Formula & Symmetry & System & Theory & Remark & Result & lab value \\
\hline
BiSbO₄ & I4₁/a, No. 88 & - & HISS & - & theoretical direct gap Eg,dir 4.715 eV; directionally averaged hole effective mass (harmonic mean) 1.391 mₑ & - \\
3R-WS2 & R3m & +1.5% biaxial strain in the (0001) plane & rev-vdW-DF2 & - & theoretical direct gap Eg,dir 1.669 eV & unstrained WS2 (3R, R3m): smallest direct gap = 2.06 eV (77 K, A exciton transition energy, exciton binding not added) \\
Li2PbGeSe2S2 & Fmm2 & - & GW (G0W0 from PBEsol) & - & theoretical direct gap Eg,dir 2.514 eV & - \\
Li₂CaMgBr₄Cl₂ & P1, No. 1 & +1% uniaxial strain along [010] & HSE & - & theoretical direct gap Eg,dir 5.821 eV & - \\
mercury hafnium fluoride (HgHfF₆) & R-3, No. 148 & - & AM05 & doubtful: it relaxed to a cell whose proportions differ from the given one's by over 8% & theoretical direct gap Eg,dir 4.252 eV & - \\
Rb2KTlI4 & P2/m & +1.2% uniaxial strain along [100] & DD-r2SCANH & - & theoretical direct gap Eg,dir 5.622 eV & - \\
MgP4O8 & P-1 & - & SCAN0 & - & theoretical direct gap Eg,dir 2.835 eV & - \\
Sr₄GeTeI₂ & P2/m, No. 10 & +1.5% uniaxial strain along [100] & HSE & - & theoretical direct gap Eg,dir 0.712 eV; strain energy per atom 0.110 meV/atom; tension-positive uniaxial stress 0.535 GPa & - \\